Mn2CoNiAl2Si2 (P-4m2) was studied in PBEsol (remark: doubtful: it includes the strain energy of another functional's geometry), where its energy of mixing from MnCoAlSi and MnNiAlSi in the F-43m structure equals -23.50 meV/atom.